beta-Si3N4 (P63/m), interstitial Ag, charge 0, spin 1/2, about C3h symmetry, nucleus: Si with 4 N at 1.73 to 1.74 Å, 6.05 Å from the atom with the most spin, mean of 6 alike by r2SCAN on HSE06 geometries -> spin-up minus spin-down electron count in the atom's Voronoi cell 0.001 electrons
HfZrO4 (Pc), Al on Zr's site next to Ta on Hf's site, polar orthorhombic phase, Hf and Zr in alternate (001) planes, charge +1, spin 1/2, about C1 symmetry, nucleus: Zr with 7 O at 2.04 to 2.48 Å, 2.48 Å from the atom with the most spin by HSE06 hybrid DFT (remark: a lower, rearranged state exists) -> spin-up minus spin-down electron count in the atom's Voronoi cell -0.007 electrons, local s-channel spin population (PAW-sphere projection) -0.001 electrons, atomic d spin population ρ_d (PAW sphere) -0.005 electrons
4H-silicon carbide (P63mc), (Ti_Si–O_C) defect complex, 4H polytype, charge +1, spin 1/2, on the hexagonal site of C and the quasi-cubic site of Si, about Cs symmetry, nucleus: Si with 4 C at 1.85 to 1.91 Å, 3.23 Å from the atom with the most spin, mean of 2 alike by PBEsol on HSE06 geometries -> spin-up minus spin-down electron count in the atom's Voronoi cell 0.009 electrons
monoclinic zirconia (P21/c), (H_i–Y_Zr) defect complex, charge +1, spin 1/2, about C1 symmetry, nucleus: Zr with 7 O at 2.06 to 2.31 Å, 2.13 Å from the atom with the most spin by PBEsol on HSE06 geometries (remark: a lower, rearranged state exists) -> spin-up minus spin-down electron count in the atom's Voronoi cell -0.005 electrons
zircon-type hafnium silicate, Sn_Hf, charge +1, spin 1/2, about C1 symmetry, nucleus: Hf with 8 O at 2.05 to 2.28 Å, 2.12 Å from the atom with the most spin by PBEsol on HSE06 geometries -> spin-up minus spin-down electron count in the atom's Voronoi cell -0.008 electrons
A-type lanthanum oxide, Co_La, charge 0, spin 2, about Cs symmetry, nucleus: La with 7 O at 2.36 to 2.73 Å, 3.96 Å from the atom with the most spin, mean of 2 alike by r2SCAN on HSE06 geometries -> spin-up minus spin-down electron count in the atom's Voronoi cell 0.007 electrons
zinc-blende indium phosphide, As_In, charge +1, spin 1/2, about Td symmetry, nucleus: P with 4 In at 2.56 to 2.57 Å, 4.23 Å from the atom with the most spin, mean of 12 alike by r2SCAN on HSE06 geometries -> spin-up minus spin-down electron count in the atom's Voronoi cell 0.011 electrons
baddeleyite-type hafnium oxide, (Si_Hf–Nb_Hf) defect complex, charge -1, spin 1, about C1 symmetry, nucleus: Hf with 7 O at 2.05 to 2.27 Å, 3.46 Å from the atom with the most spin by r2SCAN on HSE06 geometries -> spin-up minus spin-down electron count in the atom's Voronoi cell 0.008 electrons
silicon-I, (Te_Si–Pt_Si) defect complex, charge +1, spin 1/2, about Cs symmetry, nucleus: Si with 4 Si at 2.34 to 2.36 Å, 5.92 Å from the atom with the most spin by r2SCAN on HSE06 geometries -> spin-up minus spin-down electron count in the atom's Voronoi cell 0.016 electrons
diamond-cubic germanium, Mn_Ge, at the measured lattice, charge -2, spin 5/2, about Td symmetry, nucleus: Ge with 4 Ge at 2.44 to 2.45 Å, 6.19 Å from the atom with the most spin, mean of 12 alike by HSE06 hybrid DFT -> spin-up minus spin-down electron count in the atom's Voronoi cell 0.008 electrons, local s-channel spin population (PAW-sphere projection) 0.002 electrons, spin-up minus spin-down p occupation in the atom's PAW sphere 0.003 electrons
w-aluminum nitride, Mo_Al, charge +1, spin 1, about C3v symmetry, nucleus: Mo with 4 N at 1.96 to 2.06 Å, part of the defect and with the most spin by HSE06 hybrid DFT -> spin-up minus spin-down electron count in the atom's Voronoi cell 1.565 electrons, local s-channel spin population (PAW-sphere projection) 0.007 electrons, spin-up minus spin-down p occupation in the atom's PAW sphere -0.006 electrons, atomic d spin population ρ_d (PAW sphere) 1.395 electrons
C (carbon) (Fd-3m), (H_i–Mg_C) defect complex, charge +1, spin 1, about C3v symmetry, nucleus: C with 4 C at 1.50 to 1.60 Å and 1 Mg at 1.99 Å, 1.53 Å from the atom with the most spin, mean of 3 alike by r2SCAN on HSE06 geometries -> spin-up minus spin-down electron count in the atom's Voronoi cell 0.004 electrons